Formula	Symmetry	Method	Result
NaInSnO4	Pmc21	HSE06 hybrid DFT	theoretical smallest direct band-gap energy Eg,dir 3.39 eV; theoretical fundamental gap including spin–orbit effects 3.37 eV; ρ_calc 6.19 g/cm3; signed distance to the hull of all other phases (positive above) -3 meV per atom
TiNb2Fe4Al intermetallic	P4/mmm	DFT (PBEsol)	K0 218 GPa
SrYO2 (strontium yttrium oxide)	P21/m	r2SCAN meta-GGA	V/N 19 Å3/atom
MgFeGa intermetallic	Cmcm	r2SCAN meta-GGA	V/N 15 Å3/atom